Simulation summary

rev-vdW-DF2 predicts that the (101) surface of SrCa2Au3 (P4/mmm) (3.4 Å film) has a D(E) averaged from about 0.2 eV below to about 0.2 eV above EF of 0.708 states/eV per atom. optPBE-vdW predicts that TaNb2VN4 (P3m1) has a D(E) averaged from about 0.2 eV below to about 0.2 eV above EF of 0.130 states/eV per atom. PBEsol predicts that the (111) surface of PdIn2 (Fm-3m) (7.3 Å film) (remark: doubtful) has a D(E) averaged from about 0.2 eV below to about 0.2 eV above EF of 0.470 states/eV per atom. r2SCAN gives YbNi2Si2 (I4/mmm) (remark: doubtful) a D(E) averaged from about 0.2 eV below to about 0.2 eV above EF of 1.327 states/eV per atom. r²SCAN+SOC predicts that the (010) surface of Sc6GeS5 (C2/m) (11.0 Å film) has a D(E) averaged from about 0.2 eV below to about 0.2 eV above EF of 0.520 states/eV per atom. r²SCAN+SOC predicts that Ta3NbC (C2/m) has a D(E) averaged from about 0.2 eV below to about 0.2 eV above EF of 0.625 states/eV per atom. LDA predicts that a sheet of Cu2Sb2Se5 (C2/m) (1 layer) has a D(E) averaged from about 0.2 eV below to about 0.2 eV above EF of 0.547 states/eV per atom. r2SCAN gives a (110) film of Pd4AuCu (about 12 Å thick, with Cd for the outermost Au) a D(E) averaged from about 0.2 eV below to about 0.2 eV above EF of 1.094 states/eV per atom.